Simulation summary

| Formula | Space group | System | Theory | Remark | Result | measured |
|---|---|---|---|---|---|---|
| orthorhombic thorium iridium germanide (ThIrGe) | Pnma, no. 62 | - | r2SCAN | - | D_calc 13.38 g/cc; crystal binding energy relative to isolated atoms 6.61 eV atom⁻¹; density of states at the Fermi energy 0.934 per eV per atom | - |
| GdIr2 | Fd-3m | - | r2SCAN | - | magnetic moment 2.4 Bohr magnetons per atom | saturation moment per atom = 2.28 μB (cubic Laves) |
| diamond (C) | - | - | r2SCAN | - | shear modulus 548 GPa; Young's modulus 1171 GPa | shear modulus = 530.6 GPa (diamond, 300 K), Young's modulus = 1140 GPa (diamond, indenter) |
| monoclinic lithium gold silicide (Li2Au2Si) | C2/m, no. 12 | - | the RPA on formation and cohesion (on PBEsol's orbitals) | - | RPA cohesive energy 3.12 eV atom⁻¹; RPA energy of formation ΔE_f -0.38 eV atom⁻¹ | - |
| GaAlP2 | I-42d | - | r²SCANh | - | mean atomic volume 20 Å3/atom | - |
| Mo3S4 | R-3 | - | r²SCAN+rVV10 | - | magnetic moment 0.0 Bohr magnetons per atom | - |
| Fe2BeB2 | Cmmm | - | r2SCAN | - | D_calc 5.86 g/cc; E_compound − E_competing phases 63 meV/atom; crystal binding energy relative to isolated atoms 5.34 eV atom⁻¹; density of states at the Fermi energy 0.29 per eV per atom | - |
| trigonal V3Ru2Rh4Ga3 intermetallic | P-3m1, no. 164 | - | r2SCAN | - | magnetic moment 0.3 Bohr magnetons per atom | - |
| PbThO4 | I41/a | - | HSE06 | - | formation enthalpy -2.3 eV atom⁻¹ | - |
| antifluorite Mg2Ge | - | - | r2SCAN | - | mean atomic volume 21 Å3/atom | - |
| triclinic lutetium hafnium tantalum oxide (LuHf2TaO8) | P1, no. 1 | - | r2SCAN | - | formation enthalpy -3.6 eV atom⁻¹ | - |
| rhombohedral radium niobium fluoride (RaNbF6) | R-3m, no. 166 | - | r2SCAN | the magnetic order is undecided | magnetic moment 0.1 Bohr magnetons per atom | - |
| rhombohedral manganese iron titanium oxide (MnFe2TiO6) | R3, no. 146 | - | r²SCAN+U | - | E_compound − E_competing phases 28 meV/atom | - |
| orthorhombic Cr3CP | Cmcm, no. 63 | no spin | r2SCAN | - | mean atomic volume 10 Å3/atom | - |
| rhombohedral sodium silver sulfide (Na3AgS2) | R-3c, no. 167 | - | HSE06 | - | calculated minimum direct band gap 3.76 eV | - |
| trigonal cesium chromium fluoride (CsCrF3) | P3121, no. 152 | - | r2SCAN | - | formation enthalpy -2.9 eV atom⁻¹ | - |
| tetragonal potassium rhodium zinc phosphide (KRh4Zn2P2) | I4/mmm, no. 139 | - | r2SCAN | - | D_calc 6.97 g/cc; E_compound − E_competing phases 26 meV/atom; crystal binding energy relative to isolated atoms 4.25 eV atom⁻¹; density of states at the Fermi energy 0.36 per eV per atom | - |
| ThPdSn | Pnma | no spin | r2SCAN | - | formation enthalpy -0.9 eV atom⁻¹ | - |
| orthorhombic Y3Pt4Al7 intermetallic | Immm, no. 71 | - | PBE | - | magnetic moment 0.0 Bohr magnetons per atom | - |
| NaCd4P3 | R-3m | - | DD-RSH-CAM with spin-orbit coupling | - | calculated difference between the lowest direct and fundamental band gaps (E_dir − E_g) in DD-RSH-CAM 0.00 eV | - |
| rhombohedral RbBrO3 | R3m, no. 160 | - | r²SCAN+rVV10 | - | D_calc 4.12 g/cc; E_compound − E_competing phases 100 meV/atom; crystal binding energy relative to isolated atoms 2.91 eV atom⁻¹ | - |
| trigonal Ta2Si4C7 | P-3m1, no. 164 | - | PBE | - | D_calc 6.53 g/cc; E_compound − E_competing phases 261 meV/atom; crystal binding energy relative to isolated atoms 6.93 eV atom⁻¹; density of states at the Fermi energy 0.17 per eV per atom | - |
| trigonal cesium lutetium molybdenum oxide (CsLuMo2O8) | P-3m1, no. 164 | - | HSE06 | - | calculated minimum direct band gap 5.58 eV | - |
| cubic Mn2BS4 | Fd-3m, no. 227 | - | PBE | - | formation enthalpy -0.4 eV atom⁻¹ | - |